C$_{2}$H$_{4}$N$_{2}$S$_{2}$ (P2$_{1}$/c), at 4 GPa
functional: evGW@r²SCAN
calculated smallest direct gap: 4.306 eV

ZnO (P3m1), +3.6% biaxial strain in the (0001) plane
functional: hybrid DFT (HSE06)
calculated band gap: 2.4 eV
experimental value: unstrained ZnO (phase not stated): band gap 3.35 eV (bulk literature value)